Calculated properties

At the DFT-LDA level, Be₂Cd₂HgS₆Zn (space group Cm) (strained +1.5% in shear between [100] and [010]) shows a computed band-gap energy of 1.13 eV.

According to PBEsol+SOC, NbTaV (space group P3m1) has a computed band-gap energy of 0.00 eV.